Simulation summary

We ran r2SCAN on Ti4Mn3Pd (space group P4/mmm) (remark: doubtful) and found that its average DOS within approximately ±0.2 eV of the Fermi level is 0.707 states/eV per atom, its spin polarisation near the Fermi level is -54.29 % and its largest single-site spin moment (m_max) is 2.455 Bohr magnetons.
When hexagonal MoSe2 (space group P-6m2, no. 187) (at a pressure of 0.5 GPa) is calculated with HSE06+D3, the a-axis length is 3.256 Å, the lattice constant c is 7.055 Å, the ρ is 6.509 g/cm³, the avg. NN distance rNN is 2.504 Å, the shortest bond length from Se to its first coordination sphere is 2.504 Å and the longest Se–X distance (X = first-shell neighbor) is 2.504 Å. Measurements on MoSe2 (hexagonal, P63/mmc) at ambient pressure find a density of 6.9806 g/cm³ (single crystal).
When HfRh (space group P4/mmm) is calculated with PBEsol, the C44 is 59.79 GPa.
We ran PBEsol on In7PAs4Sb2 (space group R3m) and found that its C44 is 21.53 GPa, its isotropic Poisson ratio (VRH) is 0.300, its Vickers hardness (empirical model) is 3.621 GPa, its aggregate compressional wave velocity VP is 3.897 km/s, its polycrystalline shear wave velocity is 2.082 km/s and its elastic Debye temperature θD is 224.0 K.
When CaH2Se2 (space group P-3m1) is calculated with r2SCAN+rVV10, the ρ is 3.066 g/cm³, the avg. NN distance rNN is 1.763 Å, the a-axis length is 4.542 Å, the lattice constant c is 6.064 Å and the first-shell ⟨d⟩ at the Se site is 1.463 Å.
When orthorhombic La4HF3Cl8 (space group Imm2, no. 44) (at a pressure of 1.5 GPa) is calculated with HSE06+D3, the a-axis length is 4.102 Å, the cell length b is 24.80 Å, the lattice constant c is 7.128 Å, the ρ is 4.109 g/cm³, the avg. NN distance rNN is 2.642 Å and the shortest bond length from H to its first coordination sphere is 2.317 Å.
We ran r2SCAN+rVV10 on orthorhombic NbNi2 (space group Immm, no. 71) (+3.6% shear deformation between [001] and [100]) and found that its average DOS within approximately ±0.2 eV of the Fermi level is 0.698 states/eV per atom, its mean Fermi velocity ⟨vF⟩ is 4.032 10⁵ m/s, its energy relative to the unstrained structure is 2.602 meV atom⁻¹ and its τ is 1.739 GPa.
We ran r2SCAN+D3(BJ) on triclinic C8H7ClO2Ru (space group P-1, no. 2) ((001) biaxial strain, ε = +2%) (remark: doubtful) and found that its electron effective mass is 3.14 m0.
When orthorhombic ZrAuSb (space group Pnma, no. 62) is calculated with MS-PBEl, the ΔEf is -0.5 eV per atom.
When Y2SnGeO7 (space group Cm) is calculated with HSE06, the ΔEf is -2.7 eV per atom.
When CdN4H8Cl2 (space group C2/m) is calculated with PET-OMat-S+D3(BJ) (machine-learned potential), the G_Hill is 12.21 GPa, the Young's modulus (Voigt–Reuss–Hill average) is 31.39 GPa, the isotropic Poisson ratio (VRH) is 0.285, the aggregate compressional wave velocity VP is 3.899 km/s, the polycrystalline shear wave velocity is 2.137 km/s and the elastic Debye temperature θD is 326.7 K.
When tetragonal TiNi2Ga (space group P4/mmm, no. 123) is calculated with r2SCAN, the a-axis length is 3.022 Å, the lattice constant c is 5.576 Å, the ρ is 7.663 g/cm³, the avg. NN distance rNN is 2.544 Å, the shortest bond length from Ni to its first coordination sphere is 2.537 Å and the longest Ni–X distance (X = first-shell neighbor) is 3.022 Å.